O12Si4Sr2Th (100) surface (space group P4/nbm) by DFT (PBEsol) → surface energy 1.01 J m-2